DFT results

## Ba3Mg2Cu2Sb4 in P-3m1
DFT-PBEsol results
formation enthalpy: -0.73 eV atom⁻¹

## In2Ga5P5Sb2 in R3m, at 0.5 GPa
hybrid DFT (HSE06) results
theoretical VBM–CBM gap: 0.39 eV

## NbRu4Al3 in Cmmm, +1.6% biaxial strain in the (100) plane, other dimensions held
HISS results
density of electronic states g(E) within roughly 0.2 eV on either side of the Fermi level: 0.221 states/eV per atom

## SnSi2C2 in R3m
r2SCAN+rVV10 results
formation enthalpy: 0.27 eV atom⁻¹